Computed values

| Formula | Case | Theory | Remark | g(EF) for cation layer 7 [per eV per cation] | g(EF) for cation layer 8 [per eV per cation] |
|---|---|---|---|---|---|
| shorted FeCAP made of (001)-oriented Pca21 Hf₀.₅Zr₀.₅O₂ and Mo(110) electrodes | 8 cation planes thick, ordered alloy, bcc Mo strained to fit the film, abrupt single-domain model, polarization counted from cubic fluorite, polarized from bottom to top, with one O vacancy between cation planes 2 and 3 from the bottom, on a site that is threefold in the bulk, one per 79 Å², neutral cell, planes counted from the interface that the polarization points away from | r²SCAN+rVV10 | not checked against measurements | 0.0085 | 0.16 |